{"compound": "freestanding ZrO2 membrane with (001) faces and 6 cation layers, derived from the tetragonal P42/nmc polymorph", "system": "indexed with a = 3.6 Å, b = 3.6 Å, c = 5.2 Å, (2×1) surface cell, unpassivated", "method": "HSE06 on r2SCAN+rVV10 geometries", "remark": "not checked against measurements; the k-mesh can miss a band edge", "electron affinity (from the bulk band edge, mean of both faces) [eV]": 3.14}